First-principles data

crystal  theory  remark  result
Bi<sub>3</sub>In on a-HfO<sub>2</sub>  DFT (r2SCAN)  a learned potential made the glass; this method failed a lab check: effective work function on HfO₂  effective work function 4.098 eV
hexagonal Zr(0001) on a cubic Li<sub>3</sub>NbO<sub>4</sub>(110) substrate  r2SCAN+rVV10 with HSE06 band edges  this method failed a lab check: a barrier's change between two metals on one substrate  electron barrier 0.58 eV; hole barrier 4.90 eV
cubic LuRh<sub>2</sub>(110) on a trigonal Te(10-10) substrate  r2SCAN+rVV10 with HSE06 band edges  this method failed a lab check: a barrier's change between two metals on one substrate  electron barrier 0.31 eV; hole barrier 0.10 eV
crystalline W on a-HfSiO<sub>4</sub>, interfacial oxygen 7 nm⁻²  DFT (r2SCAN)  a learned potential made the glass  work function of the parted electrode 5.389 eV; unrelaxed work of separation 1.581 J/m²